{"compound": "monoclinic Ga₂Ag₂S₃Te", "space_group": "No. 5", "method": "PET-OMat-S (machine-learned potential)", "volume per atom [Å³/atom]": 24.3}
{"compound": "monoclinic Ba₄AsSe₂F", "space_group": "No. 10", "method": "DFT-r2SCAN", "volume per atom [Å³/atom]": 34.5}
{"compound": "cubic RbCs₂AsF₆", "space_group": "No. 225", "method": "mBEEF", "volume per atom [Å³/atom]": 21.6}
{"compound": "orthorhombic YTeO", "space_group": "No. 64", "method": "DFT-PBEsol", "compression modulus [GPa]": 89}
{"compound": "thortveitite-type indium germanate", "system": "+3.6% shear deformation between [100] and [010]", "lab value": "unstrained In2Ge2O7 (C2/m): band gap 4.43 eV", "method": "DFT-HSE06", "computed direct gap E_g,dir [eV]": 3.878, "strain energy [meV/atom]": 2.688, "shear stress τ [GPa]": 1.844}
{"compound": "orthorhombic SnLi₂K₂Te₄", "space_group": "No. 42", "system": "+3.6% biaxial strain parallel to (001), zero out-of-plane strain", "method": "r2SCAN+D3(BJ)-ATM", "computed energy gap [eV]": 1.45}
{"compound": "rhombohedral SnSrF₆", "space_group": "No. 148", "method": "SOGGA11", "remark": "doubtful", "m_e* [m₀]": 0.74}
{"compound": "trigonal VTa₃Hf₂C₆", "space_group": "No. 156", "method": "DFT-PBEsol", "enthalpy of formation [eV per atom]": -0.76}